tetragonal NbWMo2Ru2Al2 (space group P-4m2, tetragonal), Zn_Al (site 1 of 2), dopant: Zn, 12.5% by PBE -> mean density of states in a window of roughly ±0.4 eV centred on E_F 0.902 states/eV per atom
tetragonal Pb3SnS4 (space group P4/mmm, tetragonal), Tl_Sn, 1 out of 4 by PBE (remark: doubtful: it includes the strain energy of another functional's geometry) -> energy of substitution 0.3 eV
6H-GeC (space group P63mc), neutral Ge interstitial, 36-atom cell by HSE06@PBE -> calculated widest band gap in the vicinity of the Fermi level 0.980 eV, calculated gap between the highest occupied and lowest unoccupied levels 0.980 eV
orthorhombic ordered Ga0.2Al0.8P(100) (space group Imm2, orthorhombic), 7.7 Å thick layer by revPBE+D3(BJ) -> electron affinity (EA) 4.2 eV
cubic NaHgH3 (space group Pm-3m, cubic) by PET-MAD-S 1.6 (machine-learned potential) -> volume 12 Å3/atom
cubic RbAsO3 (space group Pm-3m, cubic) by PBE -> mean density of states in a window of roughly ±0.4 eV centred on E_F 0.305 states/eV per atom
trigonal PtS2 (space group P-3m1, trigonal), nanosheet, 2 ML by rev-vdW-DF2 -> electron effective mass m* 0.38 m0
ilmenite CdSnO3(0001), 20.0 Å thick layer by MACE-MPA-0 (machine-learned potential) -> surface energy σ 0.6 J m-2